CeAg2Ga in Fm-3m was studied in PBEsol, where its mass per unit volume equals 8.818 g cm⁻³, its avg. NN distance r_NN equals 2.964 Å, its length of lattice vector a equals 6.844 Å and its average distance from the Ga site to its 8 nearest neighbors equals 2.964 Å.
Ti3As4 in I-43d was studied in PET-OMat-S (machine-learned potential), where its minimum optical phonon frequency ω_min at the Γ point (imaginary modes negative) equals 68.91 cm⁻¹.
Within PBEsol, Ni2As in Immm is found to have a density of states N(E) averaged over approximately E_F ± 0.2 eV of 0.514 states/eV per atom, an avg. Fermi velocity v_F of 5.061 10⁵ m/s, an unscreened plasma energy averaged over polarisation directions of 5.672 eV and a (ρλ)_avg over directions of 8.971 10⁻¹⁶ Ω m².
AgRhSe2 in R3m was studied in PBEsol, where its ΔH_f equals -0.2 eV per atom.
GaAlPSb in Pmm2 was studied in PBEsol, where its compression modulus equals 66 GPa.
RbKAuBi in P2_1/m was studied in PBEsol (remark: without LO-TO splitting), where its highest phonon wavenumber at q = 0 (without LO–TO splitting) equals 153 cm⁻¹.
Be2Zn3S4Se in I-4m2 (+1.2% shear deformation between [100] and [001]) was studied in r²SCAN, where its ε_s equals 8.
AlCo3Ge2 in P6/mmm was studied in HSE06 (remark: doubtful: it includes the strain energy of another functional's geometry), where its ΔH_f equals -0.1 eV per atom.